Compound; Symmetry; Case; Method; Result
Li3Ag; Fm-3m; -; r2SCAN; "density 3.20 g/cm³; energy above competing phases -1 meV/atom; cohesive energy 2.01 eV/atom; states at Fermi level 0.34 per eV per atom"
Te2Br2Cl2; P1; -; r²SCAN+rVV10; calculated band gap 1.64 eV
rhombohedral MoO₁₂Y₆; R-3, No. 148; -; HSE06; calculated least direct gap 3.72 eV
rhombohedral C₂NbTi₃; R-3m, No. 166; -; r2SCAN; "density 5.36 g/cm³; energy above competing phases 79 meV/atom; cohesive energy 6.63 eV/atom; states at Fermi level 0.74 per eV per atom"
Pt2Te3; R-3m; (0001) surface; the study of adsorption in BEEF-vdW (on RPBE's structures); "spread of the adsorption energy of H over BEEF-vdW's ensemble 0.11 eV; spread of the adsorption energy of S over BEEF-vdW's ensemble 0.07 eV; spread of the adsorption energy of H less that of S over BEEF-vdW's ensemble 0.10 eV"
hexagonal GaN₅Sr₆; P6₃/mcm, No. 193; -; r2SCAN; electronic permittivity by r2SCAN 5.35
tetragonal Hg₂InZr₅; I4/mmm, No. 139; -; r2SCAN; bulk modulus 104 GPa
tetragonal FePd₈; I4/mmm, No. 139; -; a learned potential, in random cells that it relaxed and DFT didn't; ordering energy by a learned potential, in cells that it relaxed and DFT didn't 18 meV per atom
orthorhombic CuGaSTe(102); I2₁2₁2₁, No. 24; -; r2SCAN; adsorption energy of whole CH4 in r2SCAN -0.09 eV
triclinic Ag₈Al₇InO₁₆; P1, No. 1; -; r²SCANh; magnetic moment 0.00 μB per atom
tetragonal Mn₂Ni; I4/mmm, No. 139; -; r2SCAN; "spin polarisation of the current, negative for the minority spin 0.00 %; lowest plasma frequency of any direction 4.57 eV; highest plasma frequency of any direction 5.21 eV; resistivity times mean free path 9.4 10⁻¹⁶ Ω m²; resistivity times mean free path, along the best axis 9.3 10⁻¹⁶ Ω m²; resistivity times mean free path, along the worst axis 9.8 10⁻¹⁶ Ω m²"
CuZnGaSe3; I-42d; -; r2SCAN; "shear modulus 31 GPa; Young's modulus 82 GPa"
trigonal Br₆Li₂Re; P-31m, No. 162; -; r²SCAN+rVV10; "barrier to sliding 1.11 meV/Å²; barrier to sliding, at the harder gap if there are two 1.11 meV/Å²"
tetradymite (Bi₁₄S₈Te₁₃); R-3, No. 148; -; r²SCAN+D4; volume 32.1 Å³ per atom
ζ-Nb₂O₅; -; neutral vacant oxygen site (Va_O), O-rich; r2SCAN; formation energy 5.30 eV
monoclinic Ag₈BiRh₇S₁₆; Cm, No. 8; -; r²SCANh; calculated band gap 0.61 eV